* S_O defect near the amorphous HfO2/1L WS2 interface, 6.0 Å from interface 1 in a-HfO2, coordinated by 3 Hf: HSE06+D3(BJ) (remark: one site in one model; this method missed its lab check) isotropic S-33 hyperfine coupling of the atom with the most spin (charge state +1) 40.0 MHz
* MoNF5* + H* → MoNF4* + HF* on the Mo/N-terminated β-Mo2N(001) surface: RPBE//rev-vdW-DF2 (remark: this method puts whole depositions too far uphill) reaction energy (each species adsorbed separately) -0.47 eV